{"compound": "orthorhombic FeLaO3", "space_group": "Pnma, no. 62", "method": "r2SCAN", "shear modulus [GPa]": 81, "Young's modulus [GPa]": 211, "experiment": "Young's modulus = 213 GPa (ceramic)"}
{"compound": "Al8Fe4Ho", "space_group": "I4/mmm, no. 139", "method": "r2SCAN", "shear modulus [GPa]": 90, "Young's modulus [GPa]": 216}
{"compound": "MoNbBa2O6", "space_group": "Pm-3m, no. 221", "method": "r2SCAN", "shear modulus [GPa]": 101, "Young's modulus [GPa]": 253}
{"compound": "L21 VFe2Ge", "method": "r2SCAN", "shear modulus [GPa]": 104, "Young's modulus [GPa]": 262}
{"compound": "SnFe2CdAg4O8", "space_group": "C2/m, no. 12", "method": "r2SCAN", "shear modulus [GPa]": 31, "Young's modulus [GPa]": 86}
{"compound": "VNbO5", "space_group": "P4_2/m, no. 84", "method": "r2SCAN", "shear modulus [GPa]": 38, "Young's modulus [GPa]": 90}
{"compound": "fluorite-type CoF2", "method": "r2SCAN+U", "shear modulus [GPa]": 50, "Young's modulus [GPa]": 133, "experiment": "CoF2 (rutile, P42/mnm): shear modulus = 39.22 GPa (298 K, Hill average from single-crystal elastic constants, resonance)"}
{"compound": "CoSi", "space_group": "P2_1/c, no. 14", "method": "r2SCAN", "shear modulus [GPa]": 133, "Young's modulus [GPa]": 337}